First-principles data

Q: What does ωB97M-V//ωB97X-D3(BJ) give for the EI fragmentation C<sub>2</sub>F<sub>5</sub> + e⁻ → [CF<sub>2</sub>]⁺ + CF<sub>3</sub> + 2e⁻ (gas phase) (parent molecule: pentafluoroethyl radical) (remark: not checked against measurements)?
A: The thermodynamic threshold energy at 0 K is 13.77 eV.

Q: What does PBE0-D3(BJ)//ωB97X-D3(BJ) give for the formation of the SiF<sub>3</sub>OSiF<sub>2</sub>⁺/F⁻ ion pair (cation rearranged) in electron collisions with free (SiF<sub>3</sub>)<sub>2</sub>O molecules (parent molecule: hexafluorodisiloxane) (remark: not checked against measurements)?
A: The thermodynamic threshold energy at 0 K is 11.96 eV.

Q: What does ωB97M-V//ωB97X-D3(BJ) give for the gas-phase ion-pair formation e⁻ + Al(NEt2)2 → Al(NEt2)⁺ + NEt2⁻ + e⁻ (remark: not checked against measurements)?
A: The thermodynamic threshold energy at 0 K is 8.78 eV.

Q: What does B2GP-PLYP-D3(BJ)//ωB97X-D3(BJ) give for the gas-phase dissociative ionization e⁻ + GaMePh → GaMe⁺ + Ph + 2 e⁻ (remark: not checked against measurements)?
A: The thermodynamic threshold energy at 0 K is 9.73 eV.

Task: estimate the PBE0-D3(BJ)//ωB97X-D3(BJ) result for the gas-phase dissociative electron attachment e⁻ + GaEt → Ga⁻ + C2H5 (remark: not checked against measurements; an atom's spin-orbit lowering may be too small).
Answer: thermodynamic threshold energy at 0 K 1.99 eV

Task: estimate the PBE0-D3(BJ)//ωB97X-D3(BJ) result for the gas-phase DEA channel AlCl2(NC4H8) + e⁻ → AlCl2⁻ + NC4H8 (ligand: pyrrolidino) (remark: not checked against measurements).
Answer: thermodynamic threshold energy at 0 K 1.50 eV

Task: estimate the B2GP-PLYP-D3(BJ)//ωB97X-D3(BJ) result for the gas-phase ion-pair formation e⁻ + RuEt → Ru⁻ + C2H5⁺ + e⁻ (remark: not checked against measurements; a species has a lower, rearranged form; an atom's spin-orbit lowering may be too small).
Answer: thermodynamic threshold energy at 0 K 9.32 eV

Q: What does PBE0-D3(BJ)//ωB97X-D3(BJ) give for the gas-phase dissociative ionization e⁻ + AlH2(nBu) → AlH2 + nBu⁺ (rearranged) + 2 e⁻ (remark: not checked against measurements)?
A: The thermodynamic threshold energy at 0 K is 10.22 eV.